Formula, Space group, Method, Remark, Mixing enthalpy with respect to Pm GaAl3N4 and Pm GaSc3N4 [meV atom⁻¹]
GaScAl2N4, Pm, PET-OMat-S (machine-learned potential), doubtful: the cell and its end members may not have kept one structure, 61.99